DFT results

amorphous Al30Si30Mg26P14 oxide; r2SCAN+rVV10 (remark: a learned potential made the glass); density ρ: 2.766 g/cm3; Young's modulus E: 92.3 GPa; average coordination number of the cations: 4.40; mean bond distance: 1.789 Å; ΔE_f: -2.97 eV/atom
melt-quenched amorphous Hf₀.₈₁Si₀.₁₉O₂; r2SCAN+rVV10 (remark: a learned potential made the glass); density ρ: 8.172 g/cm3; Young's modulus E: 139 GPa; average coordination number of the cations: 5.89; mean bond distance: 2.042 Å; ΔE_f: -3.57 eV/atom
melt-quenched amorphous Se₅₅Sb₁₈Ge₁₆Te₁₁; r2SCAN+rVV10 (remark: a learned potential made the glass); density ρ: 4.778 g/cm3; Young's modulus E: 16.5 GPa; average CN: 2.52; mean bond distance: 2.526 Å; ΔE_f: -0.163 eV/atom
melt-quenched amorphous HfO₂-La₂O₃-Al₂O₃-Ta₂O₅ (22.6 mol% La₂O₃, 18.2 mol% Al₂O₃ and 5.1 mol% Ta₂O₅, balance HfO₂); r2SCAN+rVV10 (remark: a learned potential made the glass); density ρ: 6.968 g/cm3; Young's modulus E: 110 GPa; average coordination number of the cations: 5.97; mean bond distance: 2.174 Å; ΔE_f: -3.59 eV/atom
melt-quenched amorphous Ta₂O₅-TiO₂-ZrO₂-HfO₂ (26.6 mol% Ta₂O₅, 26.6 mol% ZrO₂ and 12.7 mol% HfO₂, balance TiO₂); r2SCAN+rVV10 (remark: a learned potential made the glass); density ρ: 6.539 g/cm3; Young's modulus E: 110 GPa; average coordination number of the cations: 5.96; mean bond distance: 2.017 Å; ΔE_f: -3.28 eV/atom
melt-quenched amorphous In₂O₃-SiO₂-ZnO (39.4 mol% SiO₂ and 14.6 mol% ZnO, balance In₂O₃); r2SCAN+rVV10 (remark: a learned potential made the glass); density ρ: 5.503 g/cm3; Young's modulus E: 93.4 GPa; average coordination number of the cations: 5.04; mean bond distance: 2.027 Å; ΔE_f: -2.13 eV/atom
melt-quenched amorphous Si₄₅Se₃₆Te₁₉; r2SCAN+rVV10 (remark: a learned potential made the glass); density ρ: 3.548 g/cm3; Young's modulus E: 24.8 GPa; average CN: 2.90; mean bond distance: 2.377 Å; ΔE_f: -0.166 eV/atom
melt-quenched amorphous ZrO₂-La₂O₃-HfO₂ (19.8 mol% HfO₂ and 16.3 mol% La₂O₃, balance ZrO₂); r2SCAN+rVV10 (remark: a learned potential made the glass); density ρ: 6.351 g/cm3; Young's modulus E: 123 GPa; average coordination number of the cations: 6.58; mean bond distance: 2.238 Å; ΔE_f: -3.72 eV/atom